Calculations on tetragonal Zr-Pt-Ga-Al compound ZrPt<sub>5</sub>GaAl (space group I4mm, No. 107) with r2SCAN yield a computed bandgap energy of 0.00 eV. With HSE06, we obtain for orthorhombic GaTeCl (space group Pnnm, No. 58) a computed bandgap energy of 3.07 eV. With r2SCAN, we obtain for NpBi2 (space group Cmmm) a computed bandgap energy of 0.00 eV. With r2SCAN, we obtain for tetragonal Ir-Ga-Sn compound Ir<sub>3</sub>Ga<sub>2</sub>Sn<sub>2</sub> (space group I4/mmm, No. 139) a computed bandgap energy of 0.00 eV. Calculations on orthorhombic calcium yttrium magnesium germanide Ca<sub>2</sub>YMg<sub>4</sub>Ge<sub>4</sub> (space group Immm, No. 71) with r2SCAN yield a computed bandgap energy of 0.00 eV. With r2SCAN, we obtain for Ba2ClF3 (space group P-3m1) a computed bandgap energy of 6.54 eV. With GW (G₀W₀@r2SCAN), we obtain for Bi2ScO4Cl (space group P4/mmm) (start: r²SCAN) a computed bandgap energy of 3.09 eV. Calculations on monoclinic barium tungsten sulfide BaW<sub>2</sub>S<sub>7</sub> (space group C2, No. 5) with DD-r2SCANH with spin-orbit coupling yield a computed bandgap energy of 3.04 eV. With r2SCAN+rVV10, we obtain for Th3BS (space group P3m1) a computed bandgap energy of 0.00 eV. With HSE06, we obtain for 15R-ZnS (space group R3m, No. 160) a computed bandgap energy of 3.34 eV. Experimentally, ZnS (phase not stated) has a band gap of 3.6 eV (300 K). Calculations on orthorhombic beryllium aluminum oxide BeAl<sub>2</sub>O<sub>4</sub> (space group Pnma, No. 62) with GW (G₀W₀@r2SCAN) yield a computed bandgap energy of 9.99 eV. In the lab, BeAl2O4 (Pnma) shows a band gap of 9.0 eV (chrysoberyl, single crystal). With HSE06, we obtain for orthorhombic Pr<sub>4</sub>O<sub>4</sub>S<sub>3</sub> (space group Amm2, No. 38) (remark: 4f levels left out) a computed bandgap energy of 3.32 eV.